Computed values

Ba2CaAs2 (space group Cmc21), +3.6% biaxial strain in the (001) plane by PBEsol → electron effective mass 0.37 m_e
CuAu-ordered GaP0.5As0.5 (space group P-4m2, no. 115) by PBE → electron effective mass 0.08 m_e
InSc5GaN7 (space group Cm, no. 8) by PBEsol → electron effective mass 0.40 m_e
ordered Si0.5Ge2.5N4 (space group Pm, no. 6) by optB86b-vdW → electron effective mass 0.27 m_e
BaNiF4 (space group Cmc21, no. 36), +1.5% strain applied along the [100] axis by vdW-DF (remark: doubtful) → electron effective mass 1.82 m_e
BaSrZrTiO6 (space group Pmm2) by PBEsol → electron effective mass 0.62 m_e
wurtzite BP by PBEsol → electron effective mass 0.34 m_e [experiment: BP (zincblende, F-43m): electron mass 0.67 m_e (300 K)]
Sr2CaMoO6 (space group Fm-3m), at 1.5 GPa by PBE → electron effective mass 0.87 m_e
Sc2BiAlO6 (space group P-6m2, no. 187), at a pressure of 16 GPa by r2SCAN (remark: doubtful) → electron effective mass 1.76 m_e
ScIn2AlO6 (space group Cm, no. 8), biaxially strained by -2% in the (010) plane by LDA → electron effective mass 0.33 m_e
BaSr3Si4N8 (space group Cm, no. 8), biaxially strained by +1.5% in the (001) plane by PBEsol → electron effective mass 0.40 m_e
CeSnO4 (space group C2/c, no. 15) by PBEsol (remark: doubtful) → electron effective mass 7.78 m_e
Ba2ScTaO6 (space group Pmm2), -3% biaxial strain in the (010) plane by PBE → electron effective mass 0.43 m_e
α-LiAlO2 (space group R-3m, no. 166), biaxially strained by -0.75% in the (0001) plane by PBE → electron effective mass 0.53 m_e
AlBN2 (space group P3m1, no. 156) by PW91 → electron effective mass 0.50 m_e
CuBiO2 (space group Immm), -2.25% biaxial strain in the (010) plane by vdW-DF-C09 → electron effective mass 0.33 m_e